DFT results

According to binary-encounter-Bethe (BEB) theory on Hartree-Fock orbitals with an ωB97M-V threshold, gaseous In(NH2)3 (name: triamidoindium) (remark: not checked against measurements) has a maximum total electron-impact ionization cross section of 12.0 Å² and an energy of the electron-impact ionisation cross-section maximum of 80 eV.
According to r²SCAN, an O atom (bonded to 2 In, 1 Ga and 1 Zn; 3.10 Å from the defect) at an O vacancy (charge 0; the missing O was bonded to 1 In, 1 Ga and 1 Zn; nearest metals Ga at 1.5 Å, Zn at 1.8 Å, In at 1.8 Å, In at 3.4 Å and Zn at 3.4 Å) in a-InGaZnO4 model prepared by cooling at 3 K/ps (remark: not checked against measurements; a learned potential made the glass; with the core hole its sign may differ) has an initial-state contribution to the O 1s binding energy shift from the average over O atoms in the defect-free film of -0.09 eV and an initial-state contribution to the O 1s binding energy shift, referenced to the same atom with no defect present of 0.08 eV.
According to r2SCAN with HSE06 band edges, germanium replacing tantalum in ferroelectric LiTaO3 (remark: a further charge may be stable; this method missed its lab check) has an upper limit of the stable charge-state range of 3 e.
At the r2SCAN-D4//ωB97X-D3(BJ) level, the gas-phase dissociative electron attachment e⁻ + YCp2 → YCp⁻ + Cp (remark: not checked against measurements) shows a thermochemical reaction threshold ΔE(0 K) of 3.54 eV.
At the LAK on r2SCAN geometries level, an O atom (bonded to 4 In; 2.73 Å from the defect) at an O vacancy holding two H (charge 0; as two H on metals; the missing O was bonded to 1 In and 3 Zn; nearest metals Zn at 1.9 Å, Zn at 2.1 Å, In at 2.1 Å, Zn at 2.8 Å and Zn at 3.3 Å) in amorphous indium gallium zinc oxide with an atomic ratio of In:Ga:Zn = 3:1:1 (remark: such values missed their lab check; a learned potential made the glass; the sign means little, as η is near 1) shows a NQCC C_Q for ¹⁷O of -2.86 MHz.
According to rev-vdW-DF2//r2SCAN+rVV10, Ta(NMe2)5 adsorbed on a free monolayer of MoS2 (associative (non-dissociative) adsorption at 0.72 nm⁻²) (remark: not checked against measurements) has an adsorption energy E_ads (negative = exothermic) of -0.77 eV.
According to HSE06, interstitial ruthenium in t-Te (remark: a lower state may be missing; this method missed its lab check) has a lowest charge state that is stable of -1 e.
At the r2SCAN+rVV10 level, the band of the skeletal bend at Sn bonded to two F and four O (mixed with the symmetric Sn-F stretch of F bonded to two Sn; 2 modes per cell) on fluorinated rutile SnO2(110), with 4.7 terminal F and 4.7 bridging F per nm² (cell area 1.3 nm²) shows a band composition (share of the assigned motion) of 44 %.
According to LAK on r2SCAN geometries, an In atom (bonded to 5 O; 3.48 Å from the defect) at an O vacancy (charge +2; the missing O was bonded to 3 In; nearest metals In at 2.2 Å, In at 2.5 Å, Ga at 2.7 Å, Zn at 2.7 Å and Zn at 2.8 Å) in amorphous In-Ga-Zn oxide (In:Ga:Zn = 2:1:1) (remark: such values missed their lab check, which had only other elements; a learned potential made the glass; includes a lasting rearrangement of the glass) has a nuclear quadrupole interaction constant C_Q(¹¹⁵In) of -60 MHz.
According to PBEsol, polar orthorhombic (Pca21) ZrO2 ((001) film at +1% biaxial strain, single domain, axis 1 the long one and 3 along the polarization as counted from fluorite) (remark: not checked against measurements) has an effective thin-film piezoelectric coefficient d33,f (substrate-clamped, along the surface normal) of -5.40 pm/V.
According to HSE06, a Si vacancy near the interface of SiO2 on 4H-SiC(11-20) (in 4H-SiC, 3.8 Å from interface 2, site coordinated by 4 C) (remark: one site in one model; shallow levels aren't counted; the defect moves or rebonds away from this site) has a favored charge state with the Fermi energy at the 4H-SiC VBM of 2 e and a thermodynamically stable charge state with the Fermi level at the 4H-SiC CBM of -3 e.
According to transition-state theory on r2SCAN+rVV10, the reaction Si-C + HF → Si-F + H-C of one molecule with one Si-C bond in non-crystalline silicon oxycarbide containing 9 atom % C but no H (simulation cell Si42C10O64) (cleavage of one 1.97 Å bond chosen for a low-lying transition state, between an attacked Si bonded to 2 O and 2 C and a leaving C bonded to 4 Si at 84°, 104° and 129° to the cleaved bond) (remark: not checked against measurements; the glass is a bond-switching model; may be several orders of magnitude too high; no tunnelling or back reaction) has a log10 rate coefficient (s⁻¹, molecule already at the bond, 25 °C) of -7.9 and a log10 of the number of reactions per bond per second at 25 °C when equilibrated with the gas at 1 bar of -7.9.
According to ωB97M-V//ωB97X-D3(BJ), the reaction RuOBr4(g) + e⁻ → RuBr4⁺(g) + O⁻(g) + e⁻ (remark: not checked against measurements) has a thermochemical reaction threshold ΔE(0 K) of 10.82 eV.
According to rev-vdW-DF2//r2SCAN+rVV10, the ligand transfer F* + SiHCl(CH3)2 → Cl* + SiHF(CH3)2, which hands Cl to a top Hf atom (originally bonded to 6 F) on (100) surface of HfF4 (1.52 nm² surface cell) (remark: not checked against measurements) has a pre-reaction adsorption energy, negative for a bound state of -0.79 eV, an energy of reaction between the separated reactants and the separated products of -0.11 eV, an energy of the adsorbed product state with respect to the separated reactants of -0.76 eV and an energy of the desorbed gaseous product relative to its adsorbed state of 0.65 eV.
At the rev-vdW-DF2//r2SCAN+rVV10 level, the etch step (*Ge)2(*GeH)GeH + NH3(g) → (*Ge)(*GeH)GeH(NH2) + *GeH (NH3 breaking the Ge-Ge back bond) on germanium (100) surface in the 2×1 reconstruction with one hydrogen atom at each end of every dimer (1.28 nm² surface cell) (remark: not checked against measurements) shows a pre-reaction adsorption energy (negative = favorable) of -0.25 eV and a relative energy of the product (separated reactants = 0) of 0.97 eV.
At the PBEsol level, substitutional F on the O site in the TiN(001)/m-HfO2(010)/TiN(001) metal–insulator–metal stack (mixed Hf/Ti site (3 Hf, 1 Ti), 2.1 Å from the electrode's outermost plane at interface 1, 9.4×10¹³ cm⁻²) (remark: one site in one model; includes another atom's leaving its site; includes a wider rearrangement of the stack; only its sign was checked against measurements) shows a ΔSBH for electrons (positive = increase in effective work function) of -0.19 eV.